Relaxed structures from a DFT study of interstitial C near the interface of SiO2 on 4H-SiC(11-20)

They can include metastable forms and reference structures, such as a clean host or a free molecule. Learned potentials proposed many of the starting structures, and made any amorphous part.

A periodic cell (C81H4O57Si106), relaxed in r2SCAN:
248
Lattice="10.6618 0 0 0 10.0772 0 0.455 0.5969 26.1351" pbc="T T T"
C 8.064 1.961 0.56
C 2.841 2.071 0.61
Si 2.788 0.153 0.652
Si 4.628 5.212 0.729
C 10.07 7.11 0.745
Si 7.881 0.069 0.844
Si 1.041 2.61 0.799
Si 6.298 2.647 0.792
C 0.955 4.494 0.808
C 6.366 4.548 0.769
Si 9.929 5.253 0.803
C 4.687 7.16 0.763
C 1.03 9.495 0.781
Si 1.184 7.645 0.928
C 6.202 7.829 1.032
C 6.254 9.425 0.976
Si 3.694 2.675 2.219
Si 8.995 2.668 2.161
C 3.7 4.567 2.246
C 7.145 7.145 2.189
Si 8.994 7.73 2.232
C 8.997 9.607 2.246
Si 0.095 0.145 2.268
Si 5.385 0.145 2.307
C 0.108 2.031 2.28
C 5.442 2.038 2.316
C 8.997 4.583 2.277
Si 1.919 5.153 2.311
Si 7.216 5.232 2.278
Si 3.709 7.728 2.308
C 3.599 9.618 2.266
C 1.974 7.025 2.411
C 8.115 2.061 3.749
Si 2.753 0.166 3.803
Si 8.086 0.163 3.799
C 2.773 2.062 3.771
Si 0.993 2.671 3.821
Si 6.336 2.684 3.818
C 1.004 4.553 3.834
C 6.341 4.577 3.816
Si 4.569 5.204 3.807
Si 9.887 5.186 3.817
C 4.587 7.101 3.826
C 9.869 7.087 3.786
Si 6.347 7.74 3.817
C 0.985 9.598 3.815
Si 1 7.709 3.851
C 6.307 9.617 3.86
Si 3.666 2.685 5.324
Si 8.998 2.68 5.318
C 3.671 4.575 5.339
C 9.002 4.567 5.349
Si 7.228 5.205 5.349
C 7.235 7.096 5.343
Si 3.671 7.728 5.346
Si 8.999 7.723 5.338
C 3.656 9.617 5.343
C 8.989 9.612 5.337
Si 0.102 0.161 5.35
Si 5.436 0.169 5.37
C 0.109 2.052 5.354
C 5.444 2.066 5.356
Si 1.895 5.199 5.361
C 1.892 7.094 5.374
Si 2.773 0.17 6.878
Si 8.104 0.169 6.877
C 2.776 2.065 6.866
C 8.108 2.064 6.866
Si 1 2.686 6.891
Si 6.331 2.691 6.887
C 1.007 4.573 6.894
C 6.339 4.578 6.886
Si 4.564 5.209 6.876
Si 9.895 5.206 6.879
C 4.565 7.103 6.873
C 9.896 7.102 6.874
Si 1.008 7.727 6.897
Si 6.34 7.729 6.876
C 0.997 9.615 6.889
C 6.33 9.616 6.9
C 5.443 2.069 8.427
C 10.773 2.069 8.435
Si 3.666 2.691 8.404
Si 8.998 2.692 8.41
C 3.677 4.579 8.414
C 9.008 4.58 8.413
Si 1.902 5.21 8.426
Si 7.234 5.213 8.416
C 1.905 7.106 8.423
C 7.237 7.106 8.407
Si 3.68 7.73 8.404
Si 9.01 7.732 8.41
C 3.667 9.618 8.414
C 8.999 9.62 8.413
Si 5.444 10.251 8.425
Si 10.773 10.252 8.425
C 2.774 2.066 9.934
Si 4.574 5.212 9.947
Si 9.906 5.216 9.942
C 4.581 7.105 9.924
C 9.912 7.111 9.941
Si 6.355 7.736 9.939
Si 2.777 10.251 9.948
Si 8.11 10.254 9.949
C 8.107 2.072 9.951
Si 1.001 2.697 9.978
Si 6.332 2.696 9.965
C 1.018 4.584 9.967
C 6.35 4.584 9.956
Si 1.021 7.737 9.954
C 1 9.629 9.965
C 6.334 9.624 9.957
Si 3.697 7.725 11.45
C 5.434 2.079 11.509
C 10.763 2.091 11.543
Si 3.658 2.692 11.462
Si 8.994 2.703 11.485
C 3.688 4.573 11.484
C 9.027 4.59 11.476
Si 1.922 5.22 11.499
Si 7.251 5.219 11.483
C 1.922 7.114 11.478
C 7.276 7.115 11.461
Si 9.044 7.747 11.479
C 3.669 9.615 11.481
C 9 9.633 11.483
Si 5.434 10.264 11.485
Si 10.773 10.27 11.507
C 2.727 2.05 12.945
C 4.651 7.049 12.915
C 8.076 2.063 13.016
C 6.375 4.587 13.039
Si 4.594 5.175 13.022
Si 9.947 5.247 12.987
C 9.952 7.129 13.021
Si 1.071 7.759 13.025
Si 6.383 7.756 12.968
C 0.993 9.635 13.044
C 6.304 9.646 13.012
Si 2.759 10.249 13.011
Si 8.081 10.243 13.015
Si 1.009 2.738 13.095
Si 6.324 2.705 13.06
C 1.076 4.635 13.072
Si 3.864 7.699 14.407
Si 3.56 2.615 14.466
Si 8.965 2.75 14.458
C 9.037 4.631 14.494
Si 7.288 5.322 14.51
C 2.081 7.221 14.53
C 7.264 7.182 14.511
Si 9.022 7.722 14.545
C 3.724 9.542 14.487
C 8.986 9.576 14.499
C 10.709 2.048 14.628
C 5.348 2.063 14.587
C 3.722 4.519 14.61
Si 1.991 5.345 14.617
Si 5.444 10.248 14.593
Si 10.698 10.225 14.557
H 8.489 9.947 15.403
H 2.862 2.11 15.664
O 4.766 7.291 15.748
O 0.958 5.074 15.845
O 3.055 9.509 15.807
O 5.468 2.719 15.899
O 6.443 5.032 15.876
Si 10.014 5.339 15.929
O 9.704 6.948 15.871
O 0.56 9.446 15.905
O 6.196 9.503 15.851
O 8.413 2.377 15.973
O 0.302 2.453 16.04
Si 4.994 4.314 15.998
Si 6.3 7.857 15.972
Si 1.807 8.409 15.957
Si 9.632 2.849 16.961
O 9.579 4.468 17.237
O 1.821 7.538 17.306
O 4.386 4.662 17.442
O 6.977 7.562 17.417
O 9.562 2.125 18.363
Si 1.948 7.803 18.887
Si 7.261 8.181 18.893
Si 4.649 4.235 18.966
O 8.768 8.809 18.973
O 3.538 8.027 19.145
O 4.12 2.74 19.181
O 0.862 8.991 19.156
O 6.019 9.195 19.201
O 6.232 4.244 19.294
O 3.734 10.399 19.736
O 1.584 6.533 19.828
Si 4.553 9.046 19.883
Si 10.085 9.21 19.866
Si 9.347 2.098 19.955
O 3.858 5.218 19.952
O 7.166 7.064 20.043
Si 3.357 1.779 20.204
O 1.775 2.078 20.172
O 9.863 0.643 20.364
O 7.806 2.389 20.35
Si 6.945 3.723 20.654
O 10.214 3.195 20.757
Si 2.58 5.698 20.807
O 10.224 8.362 21.237
Si 1.058 3.003 21.291
O 7.847 4.905 21.257
O 1.757 4.453 21.409
O 4.721 8.631 21.439
Si 7.287 6.395 21.503
O 3.736 1.971 21.761
O 5.807 3.486 21.766
O 3.171 6.576 22.034
O 5.844 6.424 22.249
O 8.366 7.107 22.446
Si 4.534 7.363 22.432
Si 9.295 8.402 22.538
O 8.382 9.748 22.497
O 6.022 1.072 22.596
Si 5.043 2.354 22.601
O 1.116 2.281 22.753
Si 7.28 10.546 23.371
O 10.207 8.333 23.889
O 10.009 3.503 24.03
O 4.409 7.857 23.96
O 8.062 1.682 24.099
O 4.595 2.87 24.058
Si 0.902 3.054 24.16
O 2.253 3.981 24.342
O 6.62 9.398 24.309
O 7.625 4.28 24.432
Si 8.649 3.026 24.796
O 7.589 7.087 24.912
Si 3.674 3.656 25.14
Si 7.832 5.566 25.418
Si 4.051 8.388 25.436
Si 10.292 8.802 25.425
Si 7.297 8.581 25.51
O 3.911 10.026 25.504
O 4.333 5.103 25.552
O 0.704 10.014 25.638
O 0.813 2.427 25.654
O 9.439 5.461 25.677
O 8.783 9.511 25.677
H 5.974 2.771 25.784
O 2.558 7.772 25.773
H 1.924 5.49 26.065

A periodic cell (C81H4O57Si106, charge -1, net moment 1 μB), relaxed in r2SCAN:
248
Lattice="10.6618 0 0 0 10.0772 0 0.455 0.5969 26.1351" pbc="T T T"
C 2.77 2.023 0.577
Si 6.266 7.669 0.622
Si 2.783 0.099 0.663
C 6.282 4.365 0.701
Si 4.557 5.097 0.727
C 4.507 7.003 0.679
Si 8.058 0.143 0.84
Si 6.39 2.354 0.807
Si 0.934 2.583 0.76
C 0.894 4.469 0.801
Si 9.863 5.251 0.809
C 10.013 7.128 0.758
C 1.046 9.457 0.801
C 6.262 9.621 0.76
C 8.101 1.916 0.947
Si 1.125 7.603 0.91
Si 3.665 2.603 2.224
C 7.202 7.045 2.188
Si 0.085 0.095 2.284
Si 5.407 0.094 2.333
C 0.113 1.981 2.306
Si 8.987 2.621 2.29
C 3.655 4.488 2.26
C 8.988 4.542 2.315
Si 1.878 5.096 2.306
Si 7.196 5.104 2.251
Si 3.681 7.648 2.277
Si 9.006 7.677 2.264
C 8.995 9.534 2.321
C 3.628 9.55 2.257
C 5.397 1.974 2.373
C 1.943 6.969 2.394
Si 2.761 0.103 3.799
Si 8.106 0.127 3.828
C 2.763 1.995 3.791
Si 0.992 2.61 3.829
Si 6.329 2.618 3.843
C 0.989 4.494 3.847
C 6.323 4.513 3.818
Si 4.55 5.133 3.799
Si 9.873 5.141 3.839
C 4.577 7.034 3.805
C 9.883 7.033 3.825
Si 6.351 7.661 3.781
C 0.996 9.539 3.825
C 6.332 9.541 3.847
C 8.114 2.018 3.886
Si 0.999 7.652 3.853
Si 3.665 2.62 5.33
C 3.665 4.512 5.348
Si 7.223 5.146 5.346
C 7.23 7.038 5.339
Si 3.674 7.665 5.337
C 3.664 9.553 5.346
C 0.107 1.997 5.378
C 5.439 2.001 5.388
Si 8.992 2.628 5.387
C 8.997 4.516 5.382
Si 1.888 5.14 5.362
C 1.897 7.035 5.381
Si 9.001 7.669 5.351
C 8.994 9.555 5.372
Si 0.106 10.182 5.358
Si 5.444 10.183 5.362
C 2.775 2.006 6.881
C 8.105 2.007 6.929
Si 1 2.628 6.898
Si 6.33 2.63 6.905
C 1.004 4.517 6.908
C 6.335 4.52 6.895
Si 4.56 5.149 6.878
Si 9.891 5.154 6.896
C 4.565 7.044 6.876
C 9.895 7.047 6.897
Si 1.009 7.67 6.9
Si 6.341 7.67 6.871
C 1.002 9.557 6.901
C 6.332 9.557 6.903
Si 2.777 10.188 6.878
Si 8.108 10.192 6.897
C 5.439 2.012 8.448
C 10.771 2.013 8.45
Si 3.664 2.633 8.411
Si 8.995 2.638 8.441
C 3.674 4.523 8.425
C 9.005 4.527 8.437
Si 1.899 5.155 8.432
Si 7.23 5.157 8.421
C 1.904 7.05 8.435
C 7.234 7.051 8.415
Si 3.679 7.673 8.405
Si 9.009 7.677 8.422
C 3.667 9.561 8.422
C 8.999 9.564 8.436
Si 5.443 10.194 8.426
Si 10.773 10.196 8.43
C 2.771 2.012 9.946
C 4.577 7.051 9.935
Si 6.352 7.681 9.943
C 8.102 2.018 9.98
Si 0.998 2.643 9.98
Si 6.328 2.641 9.977
C 1.015 4.53 9.98
C 6.345 4.53 9.97
Si 4.57 5.157 9.954
Si 9.902 5.163 9.957
C 9.909 7.057 9.961
Si 1.018 7.683 9.962
C 0.999 9.573 9.973
C 6.331 9.57 9.966
Si 2.775 10.196 9.952
Si 8.107 10.2 9.961
C 5.428 2.026 11.524
C 10.757 2.039 11.542
Si 3.654 2.639 11.468
Si 8.988 2.65 11.499
C 3.683 4.521 11.496
C 9.021 4.538 11.495
Si 1.917 5.169 11.508
Si 7.244 5.167 11.494
C 1.918 7.062 11.495
C 7.268 7.063 11.476
Si 3.691 7.672 11.458
Si 9.038 7.694 11.492
C 3.664 9.562 11.492
C 8.994 9.58 11.498
Si 5.428 10.211 11.491
Si 10.768 10.216 11.506
C 4.638 7 12.933
C 2.723 2 12.95
C 8.064 2.011 13.03
Si 4.584 5.124 13.034
Si 9.939 5.196 13.002
C 9.944 7.078 13.04
Si 1.063 7.708 13.04
Si 6.372 7.704 12.979
C 0.987 9.582 13.041
C 6.292 9.595 13.022
Si 2.751 10.198 13.018
Si 8.069 10.191 13.023
Si 1.006 2.689 13.076
Si 6.314 2.655 13.071
C 6.366 4.537 13.055
C 1.069 4.587 13.085
Si 3.848 7.652 14.427
Si 3.551 2.566 14.473
Si 8.963 2.701 14.458
C 9.026 4.582 14.512
Si 7.275 5.271 14.528
C 7.251 7.132 14.527
C 3.71 9.494 14.506
C 8.976 9.527 14.504
Si 10.685 10.188 14.533
C 5.339 2.015 14.598
C 10.709 2.007 14.582
C 3.711 4.469 14.622
Si 1.981 5.298 14.632
C 2.066 7.18 14.563
Si 9.01 7.673 14.559
Si 5.433 10.2 14.601
H 8.492 9.905 15.412
H 2.862 2.054 15.672
O 4.752 7.244 15.766
O 3.052 9.457 15.835
O 5.462 2.67 15.913
O 0.951 5.046 15.866
O 6.426 4.984 15.895
Si 10.004 5.289 15.948
O 9.683 6.898 15.892
O 0.552 9.45 15.892
O 6.187 9.455 15.858
O 8.458 2.301 15.983
O 0.355 2.43 15.967
Si 4.977 4.262 16.019
Si 6.287 7.809 15.985
Si 1.775 8.389 15.981
Si 9.71 2.775 16.93
O 9.598 4.386 17.246
O 4.339 4.621 17.443
O 6.951 7.523 17.438
O 1.661 7.601 17.375
O 9.792 1.982 18.291
Si 7.171 8.252 18.877
O 8.627 8.984 18.92
Si 4.584 4.394 19.018
Si 1.731 7.907 18.956
O 5.856 9.185 19.091
O 3.317 8.126 19.217
O 0.662 9.103 19.253
O 4.225 2.871 19.362
O 6.123 4.649 19.395
O 3.715 10.512 19.65
Si 9.317 2.236 19.816
O 7.791 2.767 19.788
O 3.625 5.367 19.846
O 1.35 6.638 19.894
Si 4.427 9.109 19.85
Si 9.866 9.346 19.933
O 7.172 7.259 20.126
O 1.849 2.159 20.238
Si 3.423 1.848 20.287
O 9.596 0.78 20.449
O 10.26 3.326 20.535
Si 6.967 3.917 20.592
Si 2.416 5.813 20.806
Si 1.011 3.083 21.259
O 7.826 5.106 21.296
O 9.893 8.47 21.291
O 4.642 8.729 21.41
O 1.702 4.529 21.454
Si 7.177 6.564 21.573
O 5.829 3.47 21.661
O 3.859 1.844 21.847
O 3.026 6.715 22.003
O 5.664 6.439 22.138
O 8.316 2.746 22.255
Si 4.42 7.446 22.386
Si 5.142 2.397 22.641
O 0.959 2.33 22.709
O 8.02 7.406 22.658
Si 9.138 8.568 22.715
O 8.463 10.036 22.836
O 6.232 1.217 22.892
Si 7.826 1.387 23.111
Si 8.648 3.605 23.67
O 10.184 4.104 23.717
O 4.395 7.91 23.921
O 10.143 8.334 23.954
O 4.69 2.97 24.072
Si 0.859 3.227 24.072
O 7.618 4.806 24.075
O 2.298 3.966 24.248
O 8.306 2.183 24.458
H 5.77 1.132 25.101
Si 3.644 3.621 25.132
Si 3.917 8.279 25.416
O 0.635 2.585 25.538
O 4.232 5.078 25.548
Si 7.731 5.713 25.465
O 7.382 7.34 25.489
Si 10.22 8.93 25.468
O 3.856 9.919 25.519
O 0.849 9.964 25.605
O 9.325 5.542 25.703
O 2.413 7.701 25.701
O 8.961 9.905 25.659
C 6.214 1.309 26.061
H 1.873 5.463 26.063

A periodic cell (C81H4O57Si106, charge -3, net moment 1 μB), relaxed in r2SCAN:
248
Lattice="10.6618 0 0 0 10.0772 0 0.455 0.5969 26.1351" pbc="T T T"
C 2.745 2.006 0.561
Si 6.303 7.638 0.63
Si 2.757 0.08 0.672
Si 6.445 2.316 0.701
Si 0.912 2.569 0.74
C 6.305 4.345 0.665
Si 4.575 5.078 0.718
C 4.533 6.987 0.672
C 6.327 9.572 0.736
C 0.899 4.455 0.814
Si 9.871 5.23 0.811
C 10.023 7.109 0.77
C 1.044 9.427 0.808
Si 8.094 0.111 0.911
C 8.136 1.88 0.946
Si 1.135 7.575 0.921
Si 3.668 2.579 2.191
Si 7.206 5.071 2.234
C 7.22 7.009 2.198
C 3.636 9.528 2.247
Si 0.095 0.073 2.293
Si 5.423 0.058 2.278
C 5.408 1.934 2.27
C 0.121 1.957 2.304
Si 8.999 2.596 2.292
C 3.671 4.464 2.253
C 8.998 4.516 2.316
Si 1.892 5.072 2.307
Si 3.697 7.625 2.271
Si 9.023 7.644 2.28
C 1.961 6.944 2.399
C 9.018 9.498 2.363
Si 8.114 0.1 3.844
C 2.781 1.973 3.778
Si 1.006 2.586 3.824
Si 6.333 2.581 3.79
C 1.002 4.47 3.847
C 6.33 4.477 3.798
Si 4.562 5.106 3.792
Si 9.886 5.114 3.839
C 4.591 7.008 3.799
C 9.902 7.004 3.831
Si 6.364 7.634 3.777
C 1.014 9.517 3.824
C 6.337 9.517 3.818
Si 2.779 10.156 3.795
C 8.119 1.992 3.881
Si 1.017 7.629 3.858
Si 3.677 2.599 5.322
C 3.678 4.491 5.343
Si 7.231 5.118 5.335
C 7.242 7.012 5.33
Si 3.688 7.642 5.334
C 3.676 9.53 5.339
Si 5.453 10.16 5.347
C 0.116 1.975 5.373
C 5.449 1.978 5.354
Si 8.998 2.605 5.386
C 9.007 4.492 5.379
Si 1.902 5.118 5.363
C 1.913 7.012 5.38
Si 9.014 7.646 5.356
C 9.005 9.532 5.376
Si 0.117 10.159 5.36
C 2.786 1.987 6.876
C 8.113 1.986 6.927
Si 1.009 2.609 6.898
Si 6.338 2.609 6.889
C 1.018 4.497 6.906
C 6.346 4.498 6.885
Si 4.572 5.13 6.875
Si 9.903 5.134 6.895
C 4.58 7.024 6.87
C 9.911 7.026 6.894
Si 1.025 7.651 6.899
Si 6.358 7.652 6.866
C 1.015 9.539 6.897
C 6.344 9.539 6.886
Si 2.793 10.168 6.876
Si 8.121 10.167 6.899
C 5.448 1.996 8.437
C 10.781 1.999 8.449
Si 3.675 2.618 8.412
Si 9.006 2.623 8.443
C 3.688 4.507 8.423
C 9.02 4.51 8.432
Si 1.914 5.141 8.431
Si 7.245 5.142 8.416
C 1.918 7.033 8.43
C 7.249 7.033 8.406
Si 3.692 7.662 8.406
Si 9.021 7.664 8.42
C 3.682 9.547 8.415
C 9.012 9.548 8.434
Si 5.453 10.178 8.416
Si 10.784 10.183 8.433
C 2.781 1.997 9.948
C 4.596 7.037 9.929
Si 6.37 7.671 9.936
Si 2.792 10.173 9.949
C 8.111 2.006 9.981
Si 1.009 2.631 9.982
Si 6.338 2.63 9.972
C 1.031 4.518 9.979
C 6.364 4.517 9.961
Si 4.588 5.145 9.953
Si 9.917 5.152 9.953
C 9.928 7.044 9.955
Si 1.041 7.672 9.96
C 1.016 9.561 9.965
C 6.344 9.56 9.957
Si 8.126 10.185 9.96
C 5.44 2.02 11.521
C 10.77 2.031 11.544
Si 3.67 2.632 11.469
Si 9 2.641 11.501
C 3.703 4.515 11.497
C 9.039 4.529 11.492
Si 1.938 5.163 11.507
Si 7.262 5.16 11.485
C 1.934 7.052 11.494
C 7.283 7.053 11.467
Si 3.705 7.667 11.451
Si 9.051 7.69 11.488
C 3.681 9.553 11.493
C 9.011 9.572 11.492
Si 5.44 10.207 11.492
Si 10.78 10.21 11.495
C 4.656 6.998 12.931
C 2.739 1.997 12.956
C 8.076 2.002 13.032
C 6.385 4.532 13.047
Si 4.603 5.12 13.041
Si 9.959 5.189 12.999
C 9.963 7.071 13.034
Si 1.083 7.704 13.038
Si 6.398 7.7 12.976
C 1.007 9.578 13.029
C 6.313 9.587 13.014
Si 2.775 10.194 13.021
Si 8.088 10.177 13.018
Si 6.326 2.649 13.071
Si 1.022 2.685 13.077
C 1.093 4.583 13.085
Si 3.867 7.652 14.427
Si 3.57 2.569 14.48
Si 8.977 2.694 14.461
C 9.045 4.576 14.506
Si 7.296 5.266 14.52
C 7.27 7.126 14.528
C 3.727 9.493 14.512
C 8.999 9.521 14.5
Si 10.701 10.19 14.514
C 5.354 2.011 14.596
C 10.723 2.005 14.576
C 3.736 4.469 14.642
Si 2.005 5.296 14.635
C 2.084 7.18 14.572
Si 9.027 7.667 14.551
Si 5.446 10.202 14.588
H 8.521 9.904 15.409
H 2.878 2.051 15.674
O 4.776 7.244 15.763
O 6.213 9.459 15.839
O 5.479 2.659 15.919
O 0.97 5.041 15.863
O 6.46 4.97 15.886
Si 10.021 5.278 15.945
O 9.702 6.889 15.883
O 3.08 9.441 15.853
O 0.579 9.472 15.875
O 8.481 2.29 15.986
O 0.372 2.42 15.961
Si 6.308 7.816 15.988
Si 1.784 8.396 15.992
Si 5.011 4.255 16.058
Si 9.733 2.756 16.943
O 9.619 4.374 17.238
O 1.594 7.645 17.397
O 4.438 4.635 17.496
O 6.957 7.566 17.455
O 9.847 1.966 18.301
Si 7.088 8.367 18.876
Si 1.64 7.909 18.991
O 8.541 9.104 18.953
O 5.729 9.259 18.976
Si 4.698 4.414 19.095
O 3.22 8.162 19.247
O 4.243 2.896 19.367
O 0.538 9.048 19.366
O 6.204 4.654 19.506
O 3.629 0.474 19.639
O 7.811 2.834 19.666
Si 9.309 2.291 19.814
Si 4.351 9.157 19.825
O 3.66 5.396 19.851
O 1.317 6.585 19.867
Si 9.75 9.413 20.026
O 1.857 2.196 20.242
O 7.012 7.502 20.199
Si 3.431 1.896 20.298
O 9.584 0.862 20.512
O 10.296 3.383 20.485
Si 7.141 3.906 20.779
Si 2.426 5.817 20.785
O 7.86 5.345 21.179
Si 1.012 3.115 21.253
O 9.65 8.61 21.418
O 4.602 8.779 21.383
O 1.744 4.539 21.471
Si 7.083 6.663 21.564
O 5.759 3.595 21.676
O 3.878 1.867 21.849
O 8.161 3.178 21.988
O 2.956 6.787 21.974
O 5.57 6.458 22.114
Si 4.363 7.492 22.353
Si 5.146 2.485 22.644
O 0.949 2.359 22.705
O 7.862 7.423 22.752
Si 8.93 8.613 22.872
O 6.206 1.341 22.987
O 8.138 9.938 23.29
Si 8.61 3.688 23.424
O 10.167 4.186 23.611
O 4.359 7.944 23.901
Si 0.786 3.283 24.044
O 7.611 4.859 24.038
O 10.08 8.305 23.986
Si 7.401 1.094 24.074
O 4.629 3.03 24.078
O 8.477 2.298 24.244
O 2.23 4.023 24.272
Si 3.585 3.654 25.12
H 5.423 1.11 25.432
Si 7.761 5.702 25.429
Si 3.924 8.263 25.414
O 0.586 2.621 25.517
O 7.435 7.339 25.507
Si 10.245 8.911 25.475
O 3.841 9.902 25.539
O 4.189 5.097 25.569
O 0.898 9.919 25.591
C 6.459 1.168 25.738
O 9.349 5.515 25.702
O 2.429 7.671 25.719
O 9.054 9.957 25.712
H 1.87 5.449 26.073

A periodic cell (C81H4O57Si106, charge +1, net moment 1 μB), relaxed in r2SCAN:
248
Lattice="10.6618 0 0 0 10.0772 0 0.455 0.5969 26.1351" pbc="T T T"
C 4.444 7.061 0.456
Si 2.786 0.172 0.632
C 2.82 2.083 0.598
C 8.086 2.066 0.566
Si 4.543 5.17 0.64
Si 9.88 5.346 0.749
Si 8.131 0.212 0.783
Si 1.018 2.654 0.776
Si 6.31 2.681 0.812
C 0.913 4.547 0.758
C 6.321 4.573 0.785
C 10.003 7.217 0.761
C 1.053 9.529 0.783
Si 1.121 7.682 0.901
C 6.773 8.07 1.212
C 6.539 9.442 1.233
Si 3.687 2.698 2.199
Si 9.019 2.744 2.166
C 3.684 4.587 2.209
Si 3.754 7.732 2.186
C 3.681 9.634 2.205
Si 0.146 0.21 2.271
C 0.124 2.09 2.281
C 5.454 2.068 2.329
C 9.005 4.649 2.253
Si 1.903 5.184 2.271
Si 7.226 5.259 2.262
C 2.002 7.058 2.345
C 7.255 7.215 2.278
Si 9.114 7.821 2.29
C 9.048 9.689 2.294
Si 5.413 0.212 2.407
C 4.627 7.135 3.747
Si 2.804 0.193 3.783
Si 8.144 0.232 3.832
C 2.799 2.088 3.755
C 8.139 2.121 3.75
Si 1.018 2.712 3.815
Si 6.363 2.735 3.83
C 1.021 4.593 3.813
C 6.36 4.631 3.805
Si 4.58 5.234 3.77
Si 9.911 5.231 3.807
C 9.935 7.134 3.811
Si 1.067 7.745 3.831
C 1.044 9.634 3.795
Si 6.379 7.79 3.883
C 6.365 9.659 3.891
Si 0.152 0.199 5.349
C 0.141 2.09 5.345
Si 3.692 2.721 5.317
Si 9.03 2.725 5.325
C 3.698 4.61 5.312
C 9.029 4.611 5.338
Si 1.922 5.233 5.346
Si 3.712 7.758 5.315
C 3.701 9.648 5.322
C 9.036 9.654 5.345
Si 5.469 0.218 5.4
C 5.473 2.108 5.357
Si 7.254 5.24 5.354
C 1.938 7.128 5.353
C 7.276 7.132 5.362
Si 9.046 7.765 5.358
C 4.601 7.134 6.846
Si 2.809 0.201 6.873
Si 8.145 0.206 6.891
C 2.809 2.095 6.853
C 8.14 2.099 6.863
Si 1.032 2.718 6.889
Si 6.364 2.726 6.897
C 1.038 4.606 6.879
C 6.368 4.611 6.88
Si 4.591 5.238 6.865
Si 9.926 5.24 6.88
C 9.935 7.135 6.877
Si 1.048 7.758 6.891
Si 6.374 7.761 6.895
C 1.037 9.646 6.879
C 6.369 9.649 6.903
Si 0.146 0.203 8.426
Si 5.476 0.203 8.436
C 5.474 2.097 8.425
C 10.805 2.097 8.427
Si 3.696 2.718 8.403
Si 9.03 2.722 8.415
C 3.706 4.607 8.4
C 9.038 4.61 8.407
Si 1.932 5.238 8.421
Si 7.263 5.241 8.421
C 1.938 7.133 8.412
C 7.27 7.134 8.411
Si 3.711 7.757 8.395
Si 9.044 7.761 8.42
C 3.701 9.646 8.403
C 9.034 9.649 8.415
C 2.804 2.089 9.926
C 8.137 2.097 9.948
Si 4.602 5.235 9.945
Si 9.935 5.24 9.945
C 4.61 7.129 9.913
C 9.943 7.134 9.942
Si 6.384 7.759 9.947
Si 2.808 10.274 9.948
Si 1.031 2.721 9.979
Si 6.362 2.72 9.971
C 1.047 4.607 9.957
C 6.378 4.607 9.953
Si 1.051 7.761 9.953
C 6.365 9.648 9.959
C 1.031 9.652 9.958
Si 8.141 10.279 9.956
Si 3.723 7.744 11.448
C 5.462 2.097 11.508
C 10.792 2.111 11.537
Si 3.686 2.711 11.462
Si 9.022 2.722 11.489
C 3.715 4.592 11.476
C 9.054 4.609 11.474
Si 1.949 5.239 11.497
Si 7.277 5.238 11.487
C 1.949 7.133 11.472
C 7.302 7.134 11.462
Si 9.071 7.766 11.485
C 3.697 9.633 11.478
C 9.027 9.652 11.484
Si 5.461 10.283 11.493
Si 10.801 10.289 11.507
C 2.754 2.064 12.939
C 4.674 7.065 12.91
C 8.104 2.077 13.015
C 6.399 4.6 13.037
Si 4.619 5.189 13.022
Si 9.972 5.261 12.992
C 9.975 7.144 13.023
Si 1.093 7.773 13.025
Si 6.406 7.77 12.973
C 1.018 9.65 13.038
C 6.327 9.66 13.017
Si 2.784 10.263 13.015
Si 8.104 10.258 13.019
Si 6.351 2.718 13.066
Si 1.037 2.754 13.095
C 1.101 4.65 13.066
Si 3.881 7.708 14.408
Si 3.587 2.623 14.465
Si 8.991 2.762 14.463
C 9.059 4.64 14.497
Si 7.311 5.33 14.514
C 2.099 7.231 14.528
C 7.286 7.188 14.512
C 3.744 9.55 14.498
C 9.008 9.587 14.498
Si 10.718 10.242 14.549
C 5.375 2.068 14.591
C 10.735 2.062 14.624
C 3.745 4.528 14.603
Si 2.013 5.354 14.616
Si 9.044 7.731 14.552
Si 5.468 10.251 14.608
H 8.514 9.96 15.404
H 2.882 2.115 15.657
O 4.78 7.284 15.743
O 0.981 5.074 15.841
O 3.077 9.501 15.82
O 5.483 2.725 15.903
O 6.46 5.035 15.875
Si 10.037 5.339 15.938
O 9.724 6.95 15.874
O 0.581 9.473 15.895
O 6.217 9.491 15.861
O 8.442 2.377 15.976
O 0.332 2.45 16.04
Si 5.01 4.32 15.998
Si 6.316 7.843 15.976
Si 1.81 8.418 15.956
Si 9.664 2.834 16.971
O 9.611 4.455 17.243
O 1.731 7.548 17.301
O 4.378 4.657 17.434
O 6.98 7.497 17.416
O 9.599 2.088 18.366
Si 1.848 7.746 18.89
Si 7.227 8.112 18.901
Si 4.579 4.207 18.96
O 8.714 8.771 18.992
O 3.439 7.963 19.131
O 5.957 9.101 19.15
O 3.964 2.748 19.174
O 6.149 4.164 19.323
O 0.777 8.914 19.258
O 3.708 10.371 19.597
O 1.489 6.434 19.779
Si 4.48 8.996 19.801
Si 9.308 2.047 19.947
O 3.822 5.221 19.94
Si 9.99 9.153 19.941
O 7.162 7.021 20.084
Si 3.28 1.702 20.165
O 1.689 1.949 20.196
O 7.759 2.327 20.294
O 9.77 0.593 20.421
Si 6.875 3.621 20.662
O 10.156 3.142 20.777
Si 2.503 5.633 20.764
Si 1.001 2.921 21.289
O 7.74 4.815 21.294
O 10.047 8.325 21.328
O 1.743 4.353 21.376
O 4.632 8.604 21.363
Si 7.218 6.317 21.533
O 3.689 1.808 21.727
O 5.784 3.279 21.791
O 3.054 6.544 21.989
O 5.741 6.391 22.221
Si 4.425 7.332 22.329
Si 4.971 2.174 22.61
O 8.291 6.953 22.552
Si 9.158 8.298 22.659
O 8.159 9.573 22.73
O 5.877 0.856 22.774
O 1.051 2.229 22.773
Si 7.148 10.449 23.62
O 4.269 7.903 23.838
O 4.509 2.746 24.048
O 9.957 3.514 24.035
O 10.115 8.294 23.977
O 7.911 1.722 24.109
Si 0.843 3.03 24.157
O 2.199 3.952 24.328
O 7.56 4.279 24.425
Si 8.587 3.035 24.762
O 6.503 9.502 24.783
O 7.169 6.996 24.896
Si 3.624 3.594 25.09
Si 3.76 8.362 25.278
Si 7.73 5.563 25.395
Si 10.262 8.968 25.427
O 4.326 5.021 25.467
O 3.807 10.002 25.463
O 9.336 5.641 25.63
O 2.288 7.776 25.63
O 0.871 10.014 25.58
O 9.017 9.99 25.624
O 0.757 2.438 25.671
Si 6.485 8.199 25.727
H 5.991 2.749 25.815
H 1.895 5.524 26.014
